DFT results

PBEsol gives orthorhombic Co3Ni2Ru3 [Pmm2, #25] a computed VBM–CBM gap of 0.00 eV. SevenNet-l3i5+D3(BJ) (machine-learned potential) gives orthorhombic ordered In0.5Ga0.5Sb(110) [Pmc21, #26] (11.6 Å slab) a surface formation energy of 0.51 J/m². PBEsol predicts that a neutral K vacancy in triclinic AuBr6K [P-1, #2] (32-atom simulation cell) (remark: doubtful: the moment doesn't fit the electron count, so bands are partly filled on this k-mesh) has a computed widest band gap in the vicinity of the Fermi level of 1.204 eV and a computed energy of the lowest unoccupied state relative to the highest occupied state of 0.000 eV. HSE06 gives trigonal CaF6LaNa [P3, #143] an a of 6.093 Å and a c lattice constant of 3.770 Å. r2SCAN+rVV10 predicts that monoclinic ordered MoS0.75Te1.25 [Cm, #8] has a formation energy of -0.53 eV per atom. HSE06 gives orthorhombic BaO2Zn(100) [Pnma, #62] (14.9 Å slab) a mean nearest-neighbor separation of 2.073 Å, a height difference between the highest and lowest nuclei in the film of 13.88 Å and a shortest interatomic contact of 1.804 Å. r²SCAN predicts that monoclinic Co3Fe2MnPt4 [P2/m, #10] has a computed VBM–CBM gap of 0.00 eV. r²SCAN predicts that a P dopant on a S site in hexagonal CsGdS2 [P63/mmc, #194] (1 out of 16) (remark: doubtful: the run may have ended in a false, metastable or unconverged electronic or spin state) has a computed widest band gap in the vicinity of the Fermi level of 1.692 eV.